First-principles data

Q: What does TM give for RhAsTe [P213]?
A: The calculated band gap Eg is 0.57 eV.